Calculated properties

When a (11$\bar{2}$0) slab of Hf$_{2}$VCN$_{2}$ (space group P3m1) (thickness t = 6.3 Å) is calculated with PBEsol+DMFT, the largest lasting moment of a d shell in the paramagnet is 0.309 μB, the largest instantaneous moment of a d shell is 1.802 μB and the mass enhancement of the quasiparticles is 1.188. We ran HSE06 on a (11$\bar{2}$0) slab of indium tin bromide (InSnBr$_{3}$) (space group R3c) (thickness t = 11.9 Å) (remark: doubtful: the cells may differ in a second way, such as a distortion that only some of them made, so their differences needn't come from the stated change) and found that its ionization potential is 6.24 eV. When a (100) slab of potassium lithium chromium oxide (KLiCrO$_{4}$) (space group I$\bar{4}$) (thickness t = 11.0 Å) is calculated with HSE06, the calculated band gap is 4.22 eV. When a (110) slab of intermetallic Zr$_{4}$ZnIn (space group C2/m) (thickness t = 3.6 Å) is calculated with r2SCAN, the surface energy is 1.70 J/m2. We ran HSE06 on a (111) slab of Sc$_{6}$Si$_{2}$C (space group Fm$\bar{3}$m) (thickness t = 5.0 Å) and found that its density of states within about 0.2 eV of the Fermi level is 0.969 states/eV per atom. We ran vdW-DF2 on W substituting for Zr (site 3 of 3) in HfZr5P6 (space group C2/m) (1 in 15) and found that its density of states within about 0.4 eV of the Fermi level is 0.533 states/eV per atom. We ran optB86b-vdW on a neutral Pt vacancy in Pt2GeSn (space group Pmmn) (32-atom cell, from the pure elements) (remark: doubtful: it includes the strain energy of another functional's geometry) and found that its formation energy is 1.07 eV. When a (100) slab of α-vanadium pentoxide (space group Pmmn) (thickness t = 8.8 Å) is calculated with SG4, the ionization potential is 7.06 eV. When a sheet of MgPSe3 (space group R-3) (1 layer) is calculated with r²SCAN+rVV10, the calculated smallest direct gap is 2.503 eV. We ran r²SCAN+SOC on the (311) surface of Pd (space group Fm-3m) (5.8 Å film) and found that its work function is 4.91 eV. When Pd (Fm-3m) is measured, the work function is 4.96 eV (298 K, photoelectric). When a Li-for-Pd substitution (site 1 of 4) in intermetallic Pd$_{9}$Au$_{2}$Zn (space group P4/mmm) (1/18 substitution) is calculated with r2SCAN, the density of states within about 0.4 eV of the Fermi level is 0.880 states/eV per atom. We ran TM on a Re-for-Cu substitution in intermetallic Cu$_{3}$Sn (space group P6$_{3}$/mmc) (1/18 substitution) (remark: doubtful: it includes the strain energy of another functional's geometry) and found that its substitution energy is 1.82 eV. When a neutral vacant Ge site (5-fold site) in calcium palladium copper germanide (Ca$_{2}$PdCu$_{4}$Ge$_{3}$) (space group P$\bar{4}$m2) (simulation box of 30 atoms) is calculated with PBEsol, the density of states within about 0.4 eV of the Fermi level is 0.422 states/eV per atom. When intermetallic TiNb$_{2}$Ru$_{6}$Al$_{3}$ (space group Immm) is calculated with PBEsol, the calculated band gap is 0.00 eV. When a neutral N vacancy in a sheet of PdN2O6 (36-atom cell) is calculated with PBEsol+SOC, the net spin moment of the cell is 0.999 μB, the largest spin moment on one atom is 0.318 μB and the largest orbital moment on one atom, in size is 0.005 μB. When a Mn-for-Fe substitution in iron aluminum silicide (FeAl$_{3}$Si$_{2}$) (space group I4cm) (1/4 substitution) is calculated with optB88-vdW (remark: doubtful: it includes the strain energy of another functional's geometry), the substitution energy is 0.25 eV. When BIn$_{3}$Sb$_{2}$As$_{2}$ (space group Cmm2) is calculated with PBEsol+D3(BJ), the density of states within about 0.4 eV of the Fermi level is 0.155 states/eV per atom. When a (10$\bar{1}$0)-oriented film of magnesium aluminum boride (MgAl$_{2}$B$_{6}$) (thickness ≈ 14 Å, indexed as {11-20} in the underlying hexagonal cell, Ga substituted for the outermost Al) is calculated with r2SCAN, the density of states within about 0.2 eV of the Fermi level is 0.164 states/eV per atom. We ran Stillinger-Weber (force field) on Cd$_{4}$ZnS$_{4}$Se (space group R3m) and found that its lowest optical phonon at the zone centre (negative if imaginary) is 51.88 cm⁻¹. When a Cr-for-Au substitution in A15 Ta$_{3}$Au (1/8 substitution) is calculated with rev-vdW-DF2 (remark: doubtful: it includes the strain energy of another functional's geometry), the substitution energy is -0.30 eV. When niobium vanadium oxide (Nb$_{3}$VO$_{8}$) (space group C2/m) is calculated with SevenNet-0 (machine-learned potential), the bulk modulus is 60 GPa. When CuSiP2 (space group I-42d) is calculated with LDA, the volume is 17.2 Å³/atom. When a neutral In antisite on the Ga site (site 1 of 2) in In$_{4}$Ga$_{2}$PAs$_{5}$ (space group Pm) (vs. pure elements, 24 atoms/cell) is calculated with r2SCAN, the formation energy is 0.13 eV. When a neutral Ti vacancy (site 1 of 3) in Ti5Pt3 (space group Cmmm) (32-atom cell, Pt-rich) is calculated with PBEsol, the formation energy is 1.05 eV. When a (100) slab of magnesium mercury telluride (MgHg$_{2}$Te$_{3}$) (space group Cmc2$_{1}$) (thickness t = 20.6 Å) is calculated with r²SCAN+SOC (remark: doubtful: it includes the strain energy of another functional's geometry), the surface energy is 0.12 J/m2. We ran r2SCAN on a neutral vacant N site in hafnium aluminum nitride (Hf$_{6}$Al$_{2}$N) (space group Fm$\bar{3}$m) (vs. pure elements, 36 atoms/cell) (remark: doubtful) and found that its formation energy is 3.37 eV. When a Mn-for-vanadium substitution (6-fold site) in intermetallic Ta$_{4}$V$_{9}$ (space group R$\bar{3}$m) (1/36 substitution) is calculated with vdW-DF2, the substitution energy is -0.65 eV. We ran PBEsol on neutral N at an interstitial site in yttrium scandium iridium telluride (Y$_{3}$Sc$_{3}$IrTe$_{2}$) (space group P31m) (simulation box of 27 atoms) and found that its density of states within about 0.4 eV of the Fermi level is 0.878 states/eV per atom. When a Cd-for-Al substitution (site 1 of 3) in ZrGa2-type TiAl$_{2}$ (1/24 substitution) is calculated with rMS-RPBEl (remark: doubtful: it includes the strain energy of another functional's geometry), the substitution energy is 0.76 eV. We ran optB88-vdW on a 2D sheet of Pt$_{2}$S$_{3}$Se (space group Cm) (2-layer slab) (remark: doubtful) and found that its electron affinity is 5.19 eV. When a (100) slab of intermetallic Fe$_{2}$PdNi$_{2}$ (space group P4/mbm) (thickness t = 6.7 Å) is calculated with PBEsol+DMFT, the largest lasting moment of a d shell in the paramagnet is 2.790 μB and the largest instantaneous moment of a d shell is 2.901 μB. When a neutral Sb interstitial in In3AlP3Sb (space group Pm) (32-atom cell) is calculated with PBEsol (remark: doubtful), the net spin moment of the cell is 0.284 μB and the largest spin moment on one atom is 0.041 μB.